[HSE06 hybrid DFT] RhNbZr2 (space group P4/mmm, no. 123): density of states within about 0.2 eV of the Fermi level = 0.795 states/eV per atom, mean Fermi velocity = 4.238 10⁵ m/s
[DFT (PBEsol)] Sc2Te2Se (space group Cc, no. 9) (remark: without LO-TO splitting): highest zone-center phonon frequency = 277 cm⁻¹
[PBEsol+D3] AuGeAs (space group R3m, no. 160) (remark: doubtful: the gap is so narrow that the bands may be crossed or inverted): computed smallest direct gap = 1.217 eV
[GW (G0W0 from HSE06)] MgB2GeN4 (space group I-42m, no. 121): computed band gap = 4.88 eV
[DFT (PBEsol)] Al2Zn2CaSe6 (space group P1, no. 1): formation energy = -0.91 eV per atom
[PET-MAD-S 1.6 (machine-learned potential)] BeCu2SiS4 (space group I-42m), +3% biaxial strain in the (100) plane: energy relative to the unstrained cell = 10.41 meV/atom, mean in-plane stress, positive in tension = 3.301 GPa
[DFT-LDA] GaPtCoTi (space group I-4m2, no. 119): density of states within about 0.2 eV of the Fermi level = 0.448 states/eV per atom, mean Fermi velocity = 2.204 10⁵ m/s
[PET-OMat-S+D3(BJ) (machine-learned potential)] half-Heusler FeTiTe: mean lattice thermal conductivity at 300 K = 25.47 W/(m K), mean lattice thermal conductivity at 300 K with a single isotope of each element = 26.87 W/(m K)